First-principles data

NH₂ on Ir(111) with 1.2 preadsorbed MeCp ligands per nm², 1.61 nm² of surface per periodic cell by rev-vdW-DF2 => nearest surface Ir distance from adsorbate N 2.10 Å, N-H bond length of the adsorbed species 1.02 Å